Simulation summary

We ran ωB97X-D3(BJ) on the formation of Ru(CH2CHCHCH2)(SiH2Cl)Cl(CO)2 from Ru(CH2CHCHCH2)(CO)2 and SiH2Cl2 by gas-phase oxidative addition and found that its ΔZPE of reaction is 5.0 kJ/mol.